DFT results

When CsK4H5 (space group C2/m) (ε_biax = -0.5% in the (001) plane) is calculated with PBEsol, the E(ε) − E(0) is 0.112 meV/atom and the mean in-plane stress σ∥ (positive = tensile) is -0.151 GPa.
When Al2CTe (space group P-4m2) is calculated with PET-OMAD-S (machine-learned potential), the lowest ω_opt(Γ) (< 0 if imaginary) is 149.1 1/cm.
We ran r2SCAN on Sr2Cu (space group I4/mcm) (in the Sr2Au lattice) and found that its mean nearest-neighbour distance is 3.341 Å and its average Cu-site bond length (10 nearest neighbors) is 3.408 Å.
We ran PET-OMat-S (machine-learned potential) on CrFeCoGe (space group F-43m) and found that its lowest ω_opt(Γ) (< 0 if imaginary) is 176.8 1/cm.
When ZrTaTi2Si4 (space group Pm) is calculated with r2SCAN, the density of states N(E) averaged over approximately EF ± 0.2 eV is 0.436 states/eV per atom.
When SbRh3 (space group Pm-3m) (+2.4% biaxial strain in the (001) plane, other dimensions held) is calculated with PBEsol+SOC, the density of states N(E) averaged over approximately EF ± 0.2 eV is 0.651 states/eV per atom, the Fermi-surface average of vF is 2.979 10⁵ m/s, the E(ε) − E(0) is 25.62 meV/atom and the mean in-plane stress σ∥ (positive = tensile) is 10.85 GPa.
When In3GaTe2S2 (space group Cm) is calculated with r²SCAN+D3(BJ), the calculated bandgap is 0.94 eV.
When Cu2GeTe3 (space group Imm2) is calculated with r2SCAN, the density of states N(E) averaged over approximately EF ± 0.2 eV is 0.156 states/eV per atom.
We ran r2SCAN on Pb4MgS3Se2 (space group I4mm) and found that its enthalpy of formation is -0.81 eV per atom.
We ran PBEsol on Hg2SnSiAs4 (space group I-4) and found that its enthalpy of formation is 0.00 eV per atom.
We ran PBEsol on InAlBP3 (space group Cm) (uniaxial strain ε = +2.4% along [010]) and found that its a is 12.37 Å, its unit cell dimension b is 3.743 Å, its unit-cell parameter c is 5.362 Å, its mass density is 3.640 g/cm^3, its mean nearest-neighbour distance is 2.151 Å and its d_min(Al–first shell) is 2.353 Å.
When BaO4I2 (space group Ccce) is calculated with vdW-DF-C09 (remark: doubtful: it relaxed to a cell whose proportions differ from the given one's by over 8%), the maximum zone-centre vibrational frequency of the computational cell is 648.8 1/cm.